DFT (r2SCAN) run on YMg2Cu9 in P63/mmc finished: ε″ (interband, 3 eV) = 8.1, ε″ (interband, 5 eV) = 5.6
r2SCAN+U run on monoclinic TiV3O8 in Cc, No. 9 finished: Vzz(Ti) = 2.42 ×10²¹ V/m², quadrupole asymmetry parameter for titanium = 0.76, modulus of the titanium nuclear quadrupole coupling e²Qq/h = 14.4 MHz, highest NQR transition frequency for Ti = 2.90 MHz
DFT (r2SCAN) run on tetragonal MnRhCu2 in P4/mmm, No. 123 finished: mean atoms-in-molecules (AIM) charge on Mn = 0.80 e, mean atoms-in-molecules (AIM) charge on Rh = -0.67 e, mean atoms-in-molecules (AIM) charge on Cu = -0.06 e
DFT (r2SCAN) run on monoclinic NaBa2ReN4 in P21/m, No. 11 finished: theoretical smallest direct gap including spin–orbit coupling (SOC) = 2.58 eV
DFT (r2SCAN) run on NaCaB5O9 in P21/c finished: formation energy relative to the convex hull = 2 meV per atom, atomisation energy per atom = 6.45 eV per atom, crystal density = 2.64 g/cm³ [measured: density = 2.601 g/cm³ (calculated from X-ray cell)]
DFT (r2SCAN) run on tetragonal Ru2CrAl in P4/mmm, No. 123 finished: ε″ (interband, 3 eV) = 21, ε″ (interband, 5 eV) = 9.5
hybrid DFT (HSE06) run on trigonal GdMgCuAs2 in P3m1, No. 156 finished: theoretical band gap = 0.80 eV
r2SCAN shifted to the HSE06 gap run on Sr3Sm2UN6 in C2/m finished: index of refraction at 589 nm for light polarized perpendicular to the ab-plane = 2.90, real part of the refractive index for E ∥ a at 589 nm = 3.10, RI at 589 nm (along b) = 3.12
r2SCAN+U run on monoclinic Ca2CeVO6 in P21/c, No. 14 finished: Vzz(Ca) = -2.28 ×10²¹ V/m², quadrupole asymmetry parameter for calcium = 0.35, modulus of the calcium nuclear quadrupole coupling e²Qq/h = 2.25 MHz, highest NQR transition frequency for Ca = 0.477 MHz, Vzz(V) = 5.06 ×10²¹ V/m², quadrupole asymmetry parameter for vanadium = 0.44
DFT (r2SCAN) run on Gd2Pt in Pnma finished: optical dielectric constant (real part, 633 nm) = -2.3, absorptive part ε2 of the complex permittivity for 633 nm light = 16
DFT (r2SCAN) run on monoclinic PdAuZn in Cm, No. 8 finished: volume per atom = 15.3 Å³ per atom
r2SCAN+rVV10 run on monoclinic C10H16Cl6 in C2/c, No. 15 finished: bulk elastic modulus = 13 GPa
DFT (r2SCAN) run on orthorhombic Hf2Pt3 in Cmcm, No. 63 finished: position of the reflectivity dip = 650 nm, reflectivity at the dip = 34 %
r2SCAN+rVV10 run on InGeF3 in P21/m finished: conduction-band density-of-states effective mass = 1.1 m0, effective density of states in the conduction band at 300 K = 3e+19 cm^-3, energy separation to the next conduction band = 0.79 eV, hole effective mass mp* = 1.6 m0, effective hole mass for density of states calculations = 3.4 m0, effective density of states for holes at T = 300 K = 1.6e+20 cm^-3
DFT (r2SCAN) run on Ag6ClF5 in C2/m (remark: elastically unstable) finished: second-order elastic constant C46 = 8.9 GPa
DFT (r2SCAN) run on Y3Pd2Ga9 in Immm finished: ρλ figure of merit along the worst transport axis = 45.9 ×10⁻¹⁶ Ω m²
r2SCAN+rVV10 shifted to the HSE06 gap run on C8H20BNaO4 in P21212 finished: long-wavelength index of refraction = 1.47, high-frequency dielectric constant = 2.15, index of refraction n for 589 nm light = 1.48, birefringence in the long-wavelength limit = 0.005, birefringence at 589 nm = 0.005, reciprocal dispersive power = 72
DFT (r2SCAN) run on trigonal BaNbAsO6 in P312, No. 149 finished: distance between the nearest arsenic and oxygen atoms = 1.85 Å, distance between the nearest niobium and oxygen atoms = 1.99 Å, distance between the nearest barium and oxygen atoms = 2.71 Å
hybrid DFT (HSE06) run on monoclinic RbGeH in P21/m, No. 11 finished: theoretical band gap = 1.04 eV
DFT (r2SCAN) run on monoclinic LaIn3S6 in P21/m, No. 11 finished: rate of change of the band gap with pressure = 75.8 meV/GPa, theoretical V(dE_g/dV) = -5.01 eV, theoretical direct-gap volume deformation potential aV = -4.82 eV, K = 66.1 GPa
DFT (r2SCAN) run on orthorhombic perovskite SrPuO3 finished: effective mass of electrons along the crystallographic c axis = 4.2 m0, electron effective mass along the a axis = 4.3 m0, effective mass of electrons along the crystallographic b axis = 15 m0
DFT (r2SCAN) run on orthorhombic BaAg5Sn7 in Imm2, No. 44 finished: density of electronic states at εF = 0.34 per eV per atom
r2SCAN+rVV10 shifted to the HSE06 gap run on monoclinic Rb3PaV2Te6 in C2/m, No. 12 finished: theoretical absorption threshold measured from the band-gap energy = 0.16 eV, E_onset (direct absorption, α = 10/μm) = 2.33 eV, direct-transition absorption coefficient α(589 nm) = 1.1 per μm, ideal solar cell efficiency for a 0.5 μm thick absorber with direct absorption only = 20.1 %
r2SCAN+rVV10 run on monoclinic CH8BeF4LiNO in P21/c, No. 14 finished: modulus of the oxygen nuclear quadrupole coupling e²Qq/h = 8.15 MHz, highest NQR transition frequency for O = 2.22 MHz, Vzz(N) = 2.10 ×10²¹ V/m², quadrupole asymmetry parameter for nitrogen = 0.18, modulus of the nitrogen nuclear quadrupole coupling e²Qq/h = 1.04 MHz, highest NQR transition frequency for N = 0.824 MHz
DFT (r2SCAN) run on hexagonal Zr3Cu2AuAl3 in P-62m, No. 189 finished: density of electronic states at εF = 0.30 per eV per atom
r2SCAN+rVV10 shifted to the HSE06 gap run on RbAgCdSe2 in Cmme finished: theoretical absorption threshold measured from the band-gap energy = 0.69 eV, E_onset (direct absorption, α = 10/μm) = 3.42 eV, direct-transition absorption coefficient α(589 nm) = 0.00 per μm, ideal solar cell efficiency for a 0.5 μm thick absorber with direct absorption only = 4.8 %
r2SCAN+rVV10 run on orthorhombic Ba2In5P5 in Pnma, No. 62 finished: energy spacing of the two uppermost valence bands = 0.00 eV
DFT (r2SCAN) run on orthorhombic Hf3Nb2B6 in Cmmm, No. 65 finished: shear modulus = 202 GPa, E = 473 GPa, Poisson's ratio = 0.17, crystal density = 10.3 g/cm³, K = 239 GPa, universal elastic anisotropy index = 0.11
DFT (r2SCAN) run on tetragonal BaRhZnGa2 in P4/mmm, No. 123 finished: modulus of the gallium nuclear quadrupole coupling e²Qq/h = 78.3 MHz, highest NQR transition frequency for Ga = 39.2 MHz
DFT (r2SCAN) run on hexagonal Mg6AuIn in P-6m2, No. 187 finished: N(EF) including spin-orbit coupling = 0.29 per eV per atom
DFT (r2SCAN) run on tetragonal Ti2Rh9Ir in P4/mmm, No. 123 (remark: metallic, and in good metals electrons carry most of the heat) finished: ratio of bulk modulus to shear modulus = 1.75, P-wave velocity VP = 6.25 km s⁻¹, vt = 3.56 km s⁻¹, average sound velocity = 3.96 km s⁻¹, characteristic Debye temperature Θ = 489 K, amorphous limit of the lattice thermal conductivity = 1.3 W m⁻¹ K⁻¹
DFT (r2SCAN) run on La4AuAl in P21/m finished: distance between the nearest lanthanum and gold atoms = 2.92 Å, distance between the nearest lanthanum and aluminum atoms = 3.24 Å